Simulation summary

## Hf2CSi [Pmn21], (100) surface, 6.4 Å film
DFT-PBEsol results
specific surface energy: 2.32 J/m^2

## In₂NAs [No. 160], (11-20) surface plane, slab thickness = 3.9 Å
DFT-PBEsol results
specific surface energy: 0.37 J/m^2

## V₂RuCoSi₂ [No. 31], (100) surface plane, slab thickness = 3.7 Å
MACE-MPA-0 (machine-learned potential) results
specific surface energy: 2.13 J/m^2

## MgZn₅O₆ [No. 157], (10-10) surface plane, slab thickness = 9.7 Å
MACE-MPA-0 (machine-learned potential) results
specific surface energy: 0.93 J/m^2

## W₂Mo₅ [No. 12], (001) surface plane, slab thickness = 5.2 Å
DFT-r2SCAN results
remark: doubtful: it includes the strain energy of another functional's geometry
specific surface energy: 3.55 J/m^2

## TiNbSi4 [P21/m], (010) surface, 5.4 Å film
DFT-PBEsol results
specific surface energy: 1.78 J/m^2

## cubic Rb₂PtI₆, (111) surface plane, slab thickness = 19.3 Å
PET-OMAD-S (machine-learned potential) results
specific surface energy: 0.05 J/m^2

## RuCuAl₂ [No. 67], (110) surface plane, slab thickness = 8.6 Å
DFT-PBE results
remark: doubtful: it includes the strain energy of another functional's geometry
specific surface energy: 1.60 J/m^2

## Pd₃CuSn₄ [No. 164], (10-10) surface plane, slab thickness = 10.7 Å
DFT-PBEsol results
remark: doubtful: it includes the strain energy of another functional's geometry
specific surface energy: 1.02 J/m^2

## Sc₂Ni₂SnTe [No. 160], (11-20) surface plane, slab thickness = 6.4 Å
PET-OMat-S (machine-learned potential) results
specific surface energy: 1.23 J/m^2

## corundum-type In2O3 [R-3c], (0001) surface, 9.8 Å film
DFT-PBEsol results
remark: doubtful: it includes the strain energy of another functional's geometry
specific surface energy: 1.11 J/m^2

## ordered Cs₀.₅K₀.₅Br [No. 166], (11-20) surface plane, slab thickness = 7.5 Å
SCAN results
remark: doubtful: it includes the strain energy of another functional's geometry
specific surface energy: 0.22 J/m^2

## CuPt-type In₀.₅Al₀.₅P, (11-20) surface plane, slab thickness = 8.0 Å
AM05 results
remark: doubtful: it includes the strain energy of another functional's geometry
specific surface energy: 0.69 J/m^2

## θ-Al₂O₃, (001) surface plane, slab thickness = 21.7 Å
SevenNet-l3i5+D3(BJ) (machine-learned potential) results
specific surface energy: 1.79 J/m^2
observed: Al2O3 (phase not stated): mean surface energy 0.905 J/m² (polycrystal)

## PtSeTe [P3m1], (11-20) surface, 3.9 Å film
DFT-PBE results
remark: doubtful: it includes the strain energy of another functional's geometry
specific surface energy: 0.66 J/m^2

## rock-salt ZrC [Fm-3m], (110) surface, 6.7 Å film
optB86b-vdW results
remark: doubtful: it includes the strain energy of another functional's geometry
specific surface energy: 3.48 J/m^2
observed: ZrC (Fm-3m): mean surface energy 0.9 J/m²